Computed values

We ran r²SCAN with HSE06 band edges + a hydrogenic model with r²SCAN's band mass on the Ag interstitial (Ag_i) in 4H-SiC (in the growth that favours it most, with chemical potentials relative to the elements of 0 eV for Ag) (remark: a lower state may be missing; not checked against measurements) and found that its formation energy with Fermi level at valence band top (charge 0) is 11.30 eV.
We ran r²SCAN on hcp Ru(11-20) roughened by 0.25 monolayer of its own atoms on random lattice sites (mean of 2 samples, 80 Å² surface cell) (remark: not checked against measurements) and found that its fraction of reflected electrons that keep their in-plane wavevector is 0.55 and its fraction of electrons reflected into another band is 0.55.
When the aqueous cleavage of the Si-O bond of Si(OH)2-O in the ring Si(OH)2O(SiH2O)3 (a cluster model of SiO2) by water (helped by H3PO4) (3 further explicit waters, etchant at 1 mol/L, associative path) is calculated with ωB97M-V/SMD//B3LYP-D4 (remark: this method missed its lab check), the electronic energy of the reactant complex relative to the separated reactants is -47.8 kJ/mol, the electronic energy of the first transition state relative to the separated reactants (Si-O forms and H transfer) is 6.7 kJ/mol, the electronic energy of the first intermediate relative to the separated reactants (adduct) is 6.5 kJ/mol, the electronic energy of the second transition state relative to the separated reactants (H transfer) is 15.7 kJ/mol, the electronic energy of the second intermediate relative to the separated reactants (adduct) is 13.8 kJ/mol and the electronic energy of the third transition state relative to the separated reactants (Si-O breaks) is 14.6 kJ/mol.
When an ordered monolayer of the carboxylic acid C13H26O2 (R-COOH → RCOO* + H*, R = dodecyl, H* on a surface anion) on pristine m-HfO2(-111) (2.29 molecules per nm², 1 per cell) is calculated with BEEF-vdW on rev-vdW-DF2 geometries (remark: not checked against measurements), the reaction energy per molecule (from the uncoated surface and the gas, negative if favourable) is -2.85 eV.